[DFT (PBEsol)] CrCo2 [Immm] (remark: doubtful): density of states within about 0.4 eV of the Fermi energy = 1.382 states/eV per atom
[OFR2] CdIr₂SiSr₂ [#99]: density of states within about 0.4 eV of the Fermi energy = 0.305 states/eV per atom
[HISS] AgMgSi₂SrZn [#8]: density of states within about 0.4 eV of the Fermi energy = 0.273 states/eV per atom
[rVV10] Hf3STe5 [R3]: density of states within about 0.4 eV of the Fermi energy = 0.250 states/eV per atom
[DFT (r2SCAN)] CdCo₂Pt₈Zn [#139]: density of states within about 0.4 eV of the Fermi energy = 0.661 states/eV per atom, spin polarisation in the vicinity of the Fermi level = -31.60 %, max. atomic spin moment ms = 2.252 Bohr magnetons
[DFT (PBEsol)] Ga₄In₂N₃Sb₃ [#156]: density of states within about 0.4 eV of the Fermi energy = 0.213 states/eV per atom
[hybrid DFT (HSE06)] Co₄Nb₃V [#139]: density of states within about 0.4 eV of the Fermi energy = 0.833 states/eV per atom, maximum phonon frequency at Γ (simulation cell) = 296.4 cm-1, energy relative to the composition-weighted average of CoV and CoNb in their P4/mmm forms = 28.55 meV/atom
[DFT (PBEsol)] GeSi₉Sn₂ [#156], +2.4% [0001] uniaxial strain: density of states within about 0.4 eV of the Fermi energy = 0.158 states/eV per atom, energy difference ΔE with respect to the unstrained lattice = 5.907 meV/atom, uniaxial stress σ (positive in tension) = 3.515 GPa
[hybrid DFT (HSE06)] Al₂Ba₄MgZn₃ [#8]: density of states within about 0.4 eV of the Fermi energy = 0.571 states/eV per atom, maximum phonon frequency at Γ (simulation cell) = 276.4 cm-1, energy relative to the composition-weighted average of Ba₂Zn₂Al and Ba₂Mg₂Al in their Immm forms = 4.523 meV/atom
[hybrid DFT (HSE06)] CoLaSi₃ [#42]: density of states within about 0.4 eV of the Fermi energy = 0.267 states/eV per atom
[DFT (PBEsol)] Nb₃Ta₂W [#8]: density of states within about 0.4 eV of the Fermi energy = 1.155 states/eV per atom, GH = 52.99 GPa, polycrystalline Young's modulus (Hill) = 146.5 GPa, maximum phonon frequency at Γ (simulation cell) = 216.9 cm-1, energy relative to the composition-weighted average of Ta₅W and Nb₅W in their C2/m forms = 5.997 meV/atom, Voigt-Reuss-Hill Poisson ratio ν_VRH = 0.383
[TM] Au₃MnS₄ [#121]: density of states within about 0.4 eV of the Fermi energy = 0.516 states/eV per atom, spin polarisation in the vicinity of the Fermi level = 43.88 %, max. atomic spin moment ms = 2.645 Bohr magnetons
[optB86b-vdW] CrNi₁₀V [#12]: density of states within about 0.4 eV of the Fermi energy = 1.315 states/eV per atom, spin polarisation in the vicinity of the Fermi level = 8.91 %, max. atomic spin moment ms = 1.256 Bohr magnetons
[DFT (PBEsol)] Al₂CaNi₂Pt [#65]: density of states within about 0.4 eV of the Fermi energy = 0.411 states/eV per atom, GH = 75.38 GPa, polycrystalline Young's modulus (Hill) = 188.7 GPa, maximum phonon frequency at Γ (simulation cell) = 390.6 cm-1, energy relative to the composition-weighted average of CaNi₃Al₂ and CaPt₃Al₂ in their P6/mmm forms = -38.96 meV/atom, Voigt-Reuss-Hill Poisson ratio ν_VRH = 0.252
[DFT (r2SCAN)] YScHf2Ag2 [P-1]: density of states within about 0.4 eV of the Fermi energy = 0.796 states/eV per atom, maximum phonon frequency at Γ (simulation cell) = 213.0 cm-1, energy relative to the composition-weighted average of ScHfAg and YHfAg in their Cmcm forms = 10.88 meV/atom
[hybrid DFT (HSE06)] AlC₂Ta₃ MAX phase, +1% [11̄00] uniaxial strain: density of states within about 0.4 eV of the Fermi energy = 0.129 states/eV per atom, energy difference ΔE with respect to the unstrained lattice = 1.810 meV/atom, uniaxial stress σ (positive in tension) = 4.316 GPa
[BEEF-vdW] BaGe₃Rh [#42]: density of states within about 0.4 eV of the Fermi energy = 0.461 states/eV per atom
[hybrid DFT (HSE06)] CTi₄ [#221]: density of states within about 0.4 eV of the Fermi energy = 1.076 states/eV per atom, maximum phonon frequency at Γ (simulation cell) = 617.3 cm-1
[DFT (PBEsol)] TiRuSi [Pnma]: density of states within about 0.4 eV of the Fermi energy = 0.597 states/eV per atom, GH = 78.69 GPa, polycrystalline Young's modulus (Hill) = 209.4 GPa, Voigt-Reuss-Hill Poisson ratio ν_VRH = 0.331, speed of sound (longitudinal, polycrystalline) = 6.708 km s⁻¹, transverse sound velocity vt of the polycrystalline aggregate = 3.373 km s⁻¹
[DFT (r2SCAN)] Co₃Mo₂Ti₃V₃W [#44]: density of states within about 0.4 eV of the Fermi energy = 0.711 states/eV per atom, maximum phonon frequency at Γ (simulation cell) = 323.5 cm-1, energy relative to the composition-weighted average of TiVMoCo and TiVWCo in their F4̄3m forms = -0.225 meV/atom
[BEEF-vdW] Cu₂ScSi₂Y [#44]: density of states within about 0.4 eV of the Fermi energy = 0.424 states/eV per atom
[DFT (r2SCAN)] AgAl₃Ni₂ [#10]: density of states within about 0.4 eV of the Fermi energy = 0.307 states/eV per atom, maximum phonon frequency at Γ (simulation cell) = 350.9 cm-1
[DFT (PBEsol)] BaGe₃Pt [#42]: density of states within about 0.4 eV of the Fermi energy = 0.328 states/eV per atom
[DFT (r2SCAN)] Ca₂Pt₃Ru [#166]: density of states within about 0.4 eV of the Fermi energy = 0.759 states/eV per atom, GH = 65.67 GPa, polycrystalline Young's modulus (Hill) = 171.9 GPa, maximum phonon frequency at Γ (simulation cell) = 230.7 cm-1, Voigt-Reuss-Hill Poisson ratio ν_VRH = 0.309, speed of sound (longitudinal, polycrystalline) = 4.532 km s⁻¹
[r2SCAN+SOC] Ba₂CuP₂Pd [#38] (remark: doubtful): density of states within about 0.4 eV of the Fermi energy = 0.290 states/eV per atom
[rMS-RPBEl] C₂Ge₃La₂SiW₄ [#107], -0.8% [110] uniaxial strain: density of states within about 0.4 eV of the Fermi energy = 0.449 states/eV per atom
[DFT (r2SCAN)] HfTiN2 [R-3m]: density of states within about 0.4 eV of the Fermi energy = 0.384 states/eV per atom
[r2SCAN+SOC] Al₉IrMo₂ [#149]: density of states within about 0.4 eV of the Fermi energy = 0.311 states/eV per atom
[DFT (PBEsol)] Ag₃CuTi₂ [#187]: density of states within about 0.4 eV of the Fermi energy = 0.761 states/eV per atom, GH = 46.57 GPa, polycrystalline Young's modulus (Hill) = 125.4 GPa, maximum phonon frequency at Γ (simulation cell) = 228.9 cm-1, energy relative to the composition-weighted average of TiCu₂ and TiAg₂ in their P6/mmm forms = 33.01 meV/atom, Voigt-Reuss-Hill Poisson ratio ν_VRH = 0.346
[DFT (PBEsol)] AgHRb₂Te [#123]: density of states within about 0.4 eV of the Fermi energy = 0.195 states/eV per atom
[DFT (r2SCAN)] Al₂Co₃Ta [#123]: density of states within about 0.4 eV of the Fermi energy = 0.500 states/eV per atom, maximum phonon frequency at Γ (simulation cell) = 409.7 cm-1
[DFT (PBEsol)] InMgZr₂ [#69]: density of states within about 0.4 eV of the Fermi energy = 0.884 states/eV per atom, maximum phonon frequency at Γ (simulation cell) = 279.7 cm-1